{"formula": "amorphous Ga-Zn oxide (Ga:Zn = 1:1)", "case": "O atom (bonded to 1 Ga and 2 Zn; 3.33 Å from the defect) at an O vacancy holding one H (charge +1; as H on metal; the missing O was bonded to 1 Ga and 3 Zn; nearest metals Zn at 1.9 Å, Zn at 1.9 Å, Ga at 2.0 Å, Zn at 2.4 Å and Zn at 3.7 Å)", "xc": "r2SCAN", "remark": "such values missed their lab check; a learned potential made the glass", "quadrupole coupling C_Q of ¹⁷O [MHz]": 5.34, "field-gradient asymmetry η": 0.35}